Calculated properties

formula & space group & case & method & remark & result \\
\hline
AgHS & Ama2 & (110) surface, 8.6 Å film & DFT-LDA & - & calculated smallest direct gap 1.889 eV \\
Ba2Rh & P42/mnm & (001) surface, 11.4 Å film & HSE06 hybrid DFT & doubtful: it includes the strain energy of another functional's geometry & surface energy 0.46 J/m² \\
Pd$_2$AuZn & P4/mmm, no. 123 & - & WC & - & density of states within about 0.4 eV of the Fermi level 0.538 states/eV per atom \\
Y2C electride & R-3m & (10-11) surface, 9.1 Å film & DFT (PBEsol) & - & density of states within about 0.2 eV of the Fermi level 1.041 states/eV per atom \\